crystal & system & theory & remark & result \\
\hline
Ca-Ta co-doped wurtzite AlN with 16.7% Ca and 8.33% Ta on the cation sites & stress-free, one quasi-random Al36Ca8Ta4N48 cell, single domain & LDA & not checked against measurements & 33 component of the piezoelectric stress tensor e 1.87 C/m²; 31 component of the piezoelectric stress tensor e -0.58 C/m²; 15 component of the piezoelectric stress tensor e -0.43 C/m²; e$_{31}$,eff of a substrate-clamped thin film -1.52 C/m² \\
magnesium-doped HfO$_{2}$ in the polar Pca2_1 phase, Mg on 3.12% of cation sites with compensating V_O on 1.56% of O sites & (001) film at +3% biaxial strain, one quasi-random Hf31MgO63 cell, single domain, axis 1 the long one and 3 along the polarization as counted from fluorite & LDA & not checked against measurements & 33 component of the piezoelectric stress tensor e -2.23 C/m²; 31 component of the piezoelectric stress tensor e -3.01 C/m²; 32 component of the piezoelectric stress tensor e -1.90 C/m²; 15 component of the piezoelectric stress tensor e -0.62 C/m²; 24 component of the piezoelectric stress tensor e 0.40 C/m² \\
w-Al$_{0.75}$Sc$_{0.25}$N:La with La at 8.33% of cation sites & (0001) film at -2% biaxial strain, one quasi-random Al32Sc12La4N48 cell, single domain & LDA & not checked against measurements & 33 component of the piezoelectric stress tensor e 2.15 C/m²; 31 component of the piezoelectric stress tensor e -0.74 C/m²; 15 component of the piezoelectric stress tensor e -0.63 C/m²; e$_{31}$,eff of a substrate-clamped thin film -1.81 C/m² \\
wurtzite ZnO with Mg on 66.7% of the cation sites & (0001) film at -1% biaxial strain, one quasi-random Mg32Zn16O48 cell, single domain & LDA & not checked against measurements & 33 component of the piezoelectric stress tensor e 1.49 C/m²; 31 component of the piezoelectric stress tensor e -0.72 C/m²; 15 component of the piezoelectric stress tensor e -0.51 C/m²; e$_{31}$,eff of a substrate-clamped thin film -1.56 C/m² \\